First-principles data

a Si dangling bond (backed by three C) with N in place of the Si near the interface of nitrided SiO2 on the polar faces of 4H-SiC, 0.7 Å into the 4H-SiC from interface 1, the Si face, (0001), of 4H-SiC against nitrided SiO2 by HISS (remark: one site in one model; shallow levels aren't counted) → trap charge state in equilibrium with EF at Ev of 4H-SiC 1 e, thermodynamically stable charge state with the Fermi level at the 4H-SiC CBM -1 e
(2×1)-reconstructed Ge(100) surface with each dimer atom capped by a single H, etch step Br2(g) → Br (held as an anion, near the surface but with no covalent bond to it) + Br (on a further Ge and a further Ge), with the surface's Ge-Ge parted (the first reaction of Br2 near the Ge-Ge back bond of (*Ge)2GeBr2; once the site has reacted with 1 HBr), supercell cross-section 1.28 nm² by transition-state theory on RPBE//r2SCAN+rVV10 (remark: r2SCAN+rVV10 missed its lab check on barriers; another bond may react more easily) → log10 of the reaction rate per free site in s⁻¹ from the gas phase at 1 Torr and 25 °C -9.1, log10 of the reaction rate per free site in s⁻¹ from the gas phase at 1 Torr and 250 °C -4.4, log10 of the reaction rate per free site in s⁻¹ from the gas phase at 1 Torr and 600 °C -1.8
a Si vacancy near the interface of SiO2 on Si0.5Ge0.5(001) strained to Si, 4.9 Å into the Si0.5Ge0.5 from interface 1, at a site bonded to 2 Ge + 2 Si, Fermi level at the VBM of Si0.5Ge0.5, against Si by DFT (r2SCAN) (remark: one site in one model; the defect moves or rebonds away from this site; not checked against measurements) → defect formation energy in charge state -3 3.99 eV
amorphous-phase GeSe2, reaction Se-Se + H2 → Se-H + H-Se of one molecule with one Se-Se bond, lowest identified by screening such bonds by PBE0-D3(BJ) on r2SCAN+rVV10 geometries (remark: the same calculation in r2SCAN+rVV10 missed its lab check on reaction energies; a learned potential made the glass) → overall reaction energy from the free gas molecule and guest-free glass to the product (negative if downhill) -0.41 eV
hydroxylated anatase TiO2(001) at a terminal OH coverage of 4.7 nm⁻², adsorbed product of the step OH* + HCOOH → O2CH* + H2O, surface concentration Γ = 0.78 nm⁻² by r2SCAN on r2SCAN+rVV10 geometries (remark: the real surface's full reconstruction is left out; the product may have lower forms) → ΔE_vac relative to the adsorbate-free surface -0.49 eV
the reaction AlHI2* → AlI2* + H* on Al/Cu-terminated η2-CuAl(001) (axes b < c < a) by optB88-vdW//rev-vdW-DF2 (remark: the same calculation in rev-vdW-DF2 missed its lab check) → forward activation barrier from the adsorbed reactant 0.67 eV, apparent activation barrier, referenced to the gas-phase reactant -1.69 eV
cyclo[CCCH2CHCHCHCHCH2] adsorbed on Al/Cu-terminated θ-CuAl2(101) by rev-vdW-DF2 → nearest surface Al distance from adsorbate C 1.98 Å, nearest surface Cu distance from adsorbate C 2.15 Å, d_max(C-C) within the adsorbate 1.54 Å
β-Si3N4(0001) with 6.0 F and 6.0 NH per nm², etch step (*N)SiF3 + HF(g) + HF(g) → *NH + HF(g) + SiF4(g) (HF breaking the last Si-N back bond, with a second HF as the proton's relay; once the site has reacted with 2 HF), 1.50 nm² cell by transition-state theory on HSE06-D3(BJ)//r2SCAN+rVV10 (remark: r2SCAN+rVV10 missed its lab check on barriers) → log10 of the rate constant in s⁻¹ for reaction from the adsorbed state at 25 °C -11.2, log10 of the rate constant in s⁻¹ for reaction from the adsorbed state at 250 °C -1.9, log10 of the rate constant in s⁻¹ for reaction from the adsorbed state at 600 °C 3.0